{"compound": "(111)-oriented fcc In surface", "system": "10.7 Å thick", "method": "DFT-LDA", "calculated band gap [eV]": 0.0, "observed": "bulk In (I4/mmm): band gap 0 eV (a metal, no gap)"}
{"compound": "Cu2ZnSiSe4", "space_group": "I-4, tetragonal", "system": "Al_{Zn}, sublattice concentration 1/4", "method": "PET-OMAD-S (machine-learned potential)", "substitution energy [eV]": 0.1}
{"compound": "MgTlH3 (magnesium thallium hydride)", "space_group": "Pm-3m, cubic", "system": "Zn_{Tl}, sublattice concentration 1/8", "method": "DFT (PBE)", "lattice constant a [Å]": 4.010, "mean distance from the doped site to its 12 nearest neighbours [Å]": 2.796}
{"compound": "Ga2SeS", "system": "freestanding sheet", "method": "HSE06 hybrid DFT", "remark": "doubtful", "electron affinity [eV]": 3.7}
{"compound": "Ba2N (barium nitride)", "space_group": "R-3m, rhombohedral", "system": "(10-11) face, 13.4 Å thick", "method": "AM05", "work function [eV]": 0.2}
{"compound": "CsPbICl2", "space_group": "P4/mmm, tetragonal", "method": "PBE+D3(BJ)", "volume [Å³/atom]": 41}
{"compound": "Cs2AgBiBr6 (cesium silver bismuth bromide)", "space_group": "P4/mmm, tetragonal", "method": "PET-OMAD-S (machine-learned potential)", "volume [Å³/atom]": 36}
{"compound": "SnSi11 (tin silicide)", "space_group": "Cm, monoclinic", "method": "optB88-vdW", "formation energy [eV/atom]": 0.1}
{"compound": "Th2Al intermetallic", "space_group": "I4/mcm, tetragonal", "system": "(101) face, 4.5 Å thick", "method": "MACE-MPA-0 (machine-learned potential)", "surface energy [J/m2]": 1.1}
{"compound": "W3MoGeSi7", "space_group": "Cm, monoclinic", "system": "neutral Vac_{Si} (site 7 of 7), 36-atom simulation cell, with respect to the elemental phases", "method": "DFT (PBEsol)", "formation energy [eV]": 2.9}
{"compound": "WSSe", "space_group": "R3m", "system": "sheet, 1 layer", "method": "SevenNet-l3i5+D3(BJ) (machine-learned potential)", "cleavage energy [J/m2]": 0.6}
{"compound": "HfSnS4", "system": "(110) film, about 8 Å thick ({100} on the underlying cubic axes), with Te for the outermost S", "method": "DFT-LDA", "ionization energy [eV]": 5.8}
{"compound": "(100)-oriented Cd3S2Se surface", "space_group": "Imm2, orthorhombic", "system": "8.4 Å thick", "method": "HSE06 hybrid DFT", "calculated smallest direct gap [eV]": 2.547}
{"compound": "(110)-oriented rock-salt MgO surface", "system": "13.4 Å thick", "method": "DFT (PBEsol)", "ionization energy [eV]": 4.7, "observed": "MgO (Fm-3m): ionisation energy 9.1 eV (UPS)"}
{"compound": "Ga2AlAs3 (gallium aluminum arsenide)", "space_group": "Imm2, orthorhombic", "system": "(100) face, 10.0 Å thick", "method": "r2SCAN meta-GGA", "ionization energy [eV]": 5.3}
{"compound": "Pd5NiTe6 (palladium nickel telluride)", "space_group": "P-3m1, trigonal", "method": "DFT (PBEsol)", "density of states within about 0.4 eV of the Fermi level [states/eV per atom]": 0.579}
{"compound": "ScGaAlN3", "space_group": "I4mm", "system": "(110) surface, 4.3 Å film", "method": "DFT (PBEsol)", "surface energy [J/m2]": 1.1}
{"compound": "MoSeTe", "space_group": "P63mc", "method": "PBE+D3(BJ)", "elastic constant C13 [GPa]": 15.68, "elastic constant C33 [GPa]": 71.95, "elastic constant C44 [GPa]": 26.88, "Poisson's ratio (Hill average)": 0.193}
{"compound": "AlSb (aluminum antimonide)", "space_group": "F-43m, cubic", "system": "neutral Al_{Sb}, Al-rich limit, 32-atom supercell", "method": "DFT (PBE)", "remark": "doubtful: it includes the strain energy of another functional's geometry", "formation energy [eV]": 1.8}
{"compound": "Cd2ZnS2Se", "space_group": "P3m1", "system": "As substituting for S (next to 3 Cd and 1 Zn), 12.5% As", "method": "DFT (PBE)", "remark": "doubtful: the moment doesn't fit the electron count, so bands are partly filled on this k-mesh", "net spin moment of the cell [μB]": 0.778, "largest spin moment on one atom [μB]": 0.160}
{"compound": "(010)-oriented Ni2GeSi surface", "space_group": "Pmc21, orthorhombic", "system": "11.5 Å thick", "method": "DFT (PBE)", "mean distance to the nearest neighbour [Å]": 2.306, "distance between the film's outermost nuclei [Å]": 9.996, "shortest distance between two atoms [Å]": 2.232}
{"compound": "InGa2As3 (indium gallium arsenide)", "space_group": "Cmc21, orthorhombic", "system": "(110) face, 4.0 Å thick", "method": "DFT (PBEsol)", "mean distance to the nearest neighbour [Å]": 2.435, "distance between the film's outermost nuclei [Å]": 3.214, "shortest distance between two atoms [Å]": 2.400}
{"compound": "Nb3Te4 (niobium telluride)", "space_group": "P63/m, hexagonal", "system": "(0001) face, 9.1 Å thick", "method": "MACE-MPA-0 (machine-learned potential)", "surface energy [J/m2]": 0.7}
{"compound": "cubic diamond (C)", "system": "(111) face, 14.4 Å thick hydrogen-passivated film", "method": "PBE0@PBE", "calculated smallest direct gap [eV]": 3.934, "observed": "bulk C (diamond, Fd-3m): smallest direct gap 7.02 eV (single crystal, 295 K, type IIb, optical)"}
{"compound": "Li2TaNbO6 (lithium tantalum niobium oxide)", "space_group": "R3, rhombohedral", "system": "W_{Ta}, sublattice concentration 1/4", "method": "r2SCAN meta-GGA", "calculated widest gap near the Fermi level [eV]": 3.077, "calculated gap between filled and empty levels [eV]": 0.000}
{"compound": "W3Te2Se4", "system": "freestanding sheet", "method": "r2SCAN meta-GGA", "electron affinity [eV]": 3.6}
{"compound": "SnO2 (tin oxide)", "space_group": "P3221, trigonal", "system": "(0001) face, 6.4 Å thick", "method": "SCAN", "remark": "doubtful: it includes the strain energy of another functional's geometry", "surface energy [J/m2]": 0.8}
{"compound": "Hf3SSe5", "space_group": "Cm", "method": "r²SCAN+D3(BJ)", "formation energy [eV/atom]": -1.6}
{"compound": "CdHg2S3 (cadmium mercury sulfide)", "space_group": "P3m1, trigonal", "system": "neutral Vac_{Hg} (site 1 of 2), 24-atom simulation cell, with respect to the elemental phases", "method": "DFT-LDA", "formation energy [eV]": 2.5}
{"compound": "NaLiY2Se4 (sodium lithium yttrium selenide)", "space_group": "C2/m, monoclinic", "system": "(010) face, 8.1 Å thick", "method": "DFT (PBEsol)", "electron affinity [eV]": 3.0}
{"compound": "MgZn3O4", "space_group": "P3m1", "system": "Cu substituting for Mg, 1 in 4", "method": "r2SCAN meta-GGA", "net spin moment of the cell [μB]": 1, "largest spin moment on one atom [μB]": 0.683}
{"compound": "HfTiS2Se2", "space_group": "P2/m, monoclinic", "system": "freestanding sheet, 3 monolayers", "method": "PBE+D3(BJ)", "remark": "doubtful", "density of states within about 0.2 eV of the Fermi level [states/eV per atom]": 0.108}